Simulation summary

crystal, space group, system, functional, unit-cell parameter a [angstrom], lattice parameter c [angstrom], mean distance between the dopant and its 4 nearest neighbours [angstrom], relative change in volume per atom [%]
trigonal ordered Sn₀.₂₅Ge₀.₆₂₅Si₀.₁₂₅, "P3m1, #156", "In at the Sn position (next to 1 Ge and 3 Si), 12.5% In doping", r²SCAN, 4.138, 13.70, 2.568, -0.144